Simulation summary

Y2Sc3N5 in R-3m
functional: PET-OMAD-S (machine-learned potential)
GH: 144.4 GPa
Young's modulus E in the Hill approximation: 343.5 GPa
stiffness matrix element C11: 374.1 GPa
stiffness matrix element C12: 94.94 GPa
stiffness matrix element C13: 84.61 GPa
stiffness matrix element C33: 384.6 GPa

KC in I41/acd
functional: LDA
GH: 10.32 GPa
Young's modulus E in the Hill approximation: 27.51 GPa
stiffness matrix element C11: 39.54 GPa
stiffness matrix element C12: 21.93 GPa
stiffness matrix element C13: 19.37 GPa

wurtzite GaSb, lattice fixed to that of AlSb
functional: PET-OMat-S (machine-learned potential)
GH: 27.05 GPa
Young's modulus E in the Hill approximation: 66.72 GPa
stiffness matrix element C11: 80.42 GPa
stiffness matrix element C12: 26.69 GPa
stiffness matrix element C13: 17.47 GPa
stiffness matrix element C33: 90.98 GPa
measured: unstrained GaSb (F-43m): shear modulus 34 GPa (polycrystal, 298 K); unstrained GaSb (cubic, F-43m): Young's modulus 76 GPa (298 K)

WRu3 in Pm-3m
functional: MACE-MPA-0 (machine-learned potential)
GH: 180.5 GPa
Young's modulus E in the Hill approximation: 455.9 GPa
stiffness matrix element C11: 507.9 GPa
stiffness matrix element C12: 225.9 GPa
stiffness matrix element C44: 213.0 GPa
polycrystalline Poisson's ratio ν (Hill average): 0.263